First-principles data

We ran r²SCAN on YPdIn2 (space group Cmcm, #63) and found that its lowest intraband plasma frequency over all polarization directions is 2.89 eV, its maximum plasma frequency over all directions is 4.33 eV, its root-mean-square Fermi speed ⟨v_F²⟩^(1/2) is 5.41 10⁵ m/s, its resistivity scaling figure of merit ρ0 × λ is 21.1 10⁻¹⁶ Ω m², its ρλ along the best axis is 15.4 10⁻¹⁶ Ω m² and its ρλ along the worst axis is 31.3 10⁻¹⁶ Ω m². We ran GGA-PBE on ScTiIr (space group Pnma, #62) and found that its lowest intraband plasma frequency over all polarization directions is 2.06 eV, its maximum plasma frequency over all directions is 3.02 eV, its root-mean-square Fermi speed ⟨v_F²⟩^(1/2) is 2.13 10⁵ m/s, its resistivity scaling figure of merit ρ0 × λ is 17.5 10⁻¹⁶ Ω m², its ρλ along the best axis is 13.1 10⁻¹⁶ Ω m² and its ρλ along the worst axis is 23.3 10⁻¹⁶ Ω m². When Sc3P (space group Pnma, #62) is calculated with GGA-PBE, the lowest intraband plasma frequency over all polarization directions is 1.04 eV, the maximum plasma frequency over all directions is 1.22 eV, the root-mean-square Fermi speed ⟨v_F²⟩^(1/2) is 1.21 10⁵ m/s, the resistivity scaling figure of merit ρ0 × λ is 48.6 10⁻¹⁶ Ω m², the ρλ along the best axis is 43.8 10⁻¹⁶ Ω m² and the ρλ along the worst axis is 56.3 10⁻¹⁶ Ω m². We ran r²SCAN on CaTaN2 (space group R-3m, #166) and found that its lowest intraband plasma frequency over all polarization directions is 3.94 eV, its maximum plasma frequency over all directions is 5.99 eV, its root-mean-square Fermi speed ⟨v_F²⟩^(1/2) is 6.65 10⁵ m/s, its resistivity scaling figure of merit ρ0 × λ is 11.5 10⁻¹⁶ Ω m², its ρλ along the best axis is 9.4 10⁻¹⁶ Ω m² and its ρλ along the worst axis is 21.0 10⁻¹⁶ Ω m². When pyrite-type rhodium ditelluride is calculated with r²SCAN, the lowest intraband plasma frequency over all polarization directions is 4.01 eV, the maximum plasma frequency over all directions is 4.01 eV, the root-mean-square Fermi speed ⟨v_F²⟩^(1/2) is 4.72 10⁵ m/s, the resistivity scaling figure of merit ρ0 × λ is 15.2 10⁻¹⁶ Ω m², the ρλ along the best axis is 15.2 10⁻¹⁶ Ω m² and the ρλ along the worst axis is 15.2 10⁻¹⁶ Ω m². When SrWO3 (space group Pm-3m) is calculated with GGA-PBEsol, the lowest intraband plasma frequency over all polarization directions is 6.03 eV, the maximum plasma frequency over all directions is 6.03 eV, the root-mean-square Fermi speed ⟨v_F²⟩^(1/2) is 7.44 10⁵ m/s, the resistivity scaling figure of merit ρ0 × λ is 10.0 10⁻¹⁶ Ω m², the ρλ along the best axis is 10.0 10⁻¹⁶ Ω m² and the ρλ along the worst axis is 10.0 10⁻¹⁶ Ω m². When ScAgGe (space group P63mc) is calculated with r²SCAN, the lowest intraband plasma frequency over all polarization directions is 1.07 eV, the maximum plasma frequency over all directions is 1.61 eV, the root-mean-square Fermi speed ⟨v_F²⟩^(1/2) is 3.30 10⁵ m/s, the resistivity scaling figure of merit ρ0 × λ is 87.1 10⁻¹⁶ Ω m², the ρλ along the best axis is 73.8 10⁻¹⁶ Ω m² and the ρλ along the worst axis is 136.5 10⁻¹⁶ Ω m². When LaCdGa (space group P63mc, #186) is calculated with GGA-PBEsol, the lowest intraband plasma frequency over all polarization directions is 0.85 eV, the maximum plasma frequency over all directions is 1.56 eV, the root-mean-square Fermi speed ⟨v_F²⟩^(1/2) is 3.88 10⁵ m/s, the resistivity scaling figure of merit ρ0 × λ is 119.4 10⁻¹⁶ Ω m², the ρλ along the best axis is 96.5 10⁻¹⁶ Ω m² and the ρλ along the worst axis is 226.9 10⁻¹⁶ Ω m². We ran r²SCAN on PtGaAl (space group F-43m, #216) and found that its lowest intraband plasma frequency over all polarization directions is 8.39 eV, its maximum plasma frequency over all directions is 8.39 eV, its root-mean-square Fermi speed ⟨v_F²⟩^(1/2) is 11.31 10⁵ m/s, its resistivity scaling figure of merit ρ0 × λ is 8.1 10⁻¹⁶ Ω m², its ρλ along the best axis is 8.1 10⁻¹⁶ Ω m² and its ρλ along the worst axis is 8.1 10⁻¹⁶ Ω m². When La2Al2I (space group P-6m2, #187) is calculated with r²SCAN+rVV10, the lowest intraband plasma frequency over all polarization directions is 1.17 eV, the maximum plasma frequency over all directions is 3.45 eV, the root-mean-square Fermi speed ⟨v_F²⟩^(1/2) is 4.58 10⁵ m/s, the resistivity scaling figure of merit ρ0 × λ is 27.9 10⁻¹⁶ Ω m², the ρλ along the best axis is 20.0 10⁻¹⁶ Ω m² and the ρλ along the worst axis is 132.4 10⁻¹⁶ Ω m². When SrInN (space group P4/nmm, #129) is calculated with GGA-PBEsol, the lowest intraband plasma frequency over all polarization directions is 1.86 eV, the maximum plasma frequency over all directions is 4.42 eV, the root-mean-square Fermi speed ⟨v_F²⟩^(1/2) is 7.93 10⁵ m/s, the resistivity scaling figure of merit ρ0 × λ is 29.0 10⁻¹⁶ Ω m², the ρλ along the best axis is 21.6 10⁻¹⁶ Ω m² and the ρλ along the worst axis is 91.2 10⁻¹⁶ Ω m². When Ti3B2C2 (space group R-3m, #166) is calculated with r²SCAN, the lowest intraband plasma frequency over all polarization directions is 3.77 eV, the maximum plasma frequency over all directions is 3.98 eV, the root-mean-square Fermi speed ⟨v_F²⟩^(1/2) is 6.55 10⁵ m/s, the resistivity scaling figure of merit ρ0 × λ is 22.7 10⁻¹⁶ Ω m², the ρλ along the best axis is 21.6 10⁻¹⁶ Ω m² and the ρλ along the worst axis is 23.3 10⁻¹⁶ Ω m². When Y5Ge3 (space group P63/mcm) is calculated with GGA-PBEsol, the lowest intraband plasma frequency over all polarization directions is 1.61 eV, the maximum plasma frequency over all directions is 1.75 eV, the root-mean-square Fermi speed ⟨v_F²⟩^(1/2) is 2.19 10⁵ m/s, the resistivity scaling figure of merit ρ0 × λ is 42.2 10⁻¹⁶ Ω m², the ρλ along the best axis is 33.3 10⁻¹⁶ Ω m² and the ρλ along the worst axis is 48.7 10⁻¹⁶ Ω m². When Ni3P (trinickel phosphide) (space group Pnma, #62) is calculated with GGA-PBEsol, the lowest intraband plasma frequency over all polarization directions is 2.43 eV, the maximum plasma frequency over all directions is 4.17 eV, the root-mean-square Fermi speed ⟨v_F²⟩^(1/2) is 2.65 10⁵ m/s, the resistivity scaling figure of merit ρ0 × λ is 13.8 10⁻¹⁶ Ω m², the ρλ along the best axis is 8.2 10⁻¹⁶ Ω m² and the ρλ along the worst axis is 23.9 10⁻¹⁶ Ω m². We ran GGA-PBEsol on Sc3Zr (space group P63/mmc, #194) and found that its lowest intraband plasma frequency over all polarization directions is 2.34 eV, its maximum plasma frequency over all directions is 3.86 eV, its root-mean-square Fermi speed ⟨v_F²⟩^(1/2) is 1.95 10⁵ m/s, its resistivity scaling figure of merit ρ0 × λ is 12.1 10⁻¹⁶ Ω m², its ρλ along the best axis is 7.1 10⁻¹⁶ Ω m² and its ρλ along the worst axis is 18.7 10⁻¹⁶ Ω m². We ran r²SCAN on Zr2SnB2 (space group P-6m2, #187) and found that its lowest intraband plasma frequency over all polarization directions is 3.89 eV, its maximum plasma frequency over all directions is 5.17 eV, its root-mean-square Fermi speed ⟨v_F²⟩^(1/2) is 8.07 10⁵ m/s, its resistivity scaling figure of merit ρ0 × λ is 18.1 10⁻¹⁶ Ω m², its ρλ along the best axis is 15.4 10⁻¹⁶ Ω m² and its ρλ along the worst axis is 27.6 10⁻¹⁶ Ω m².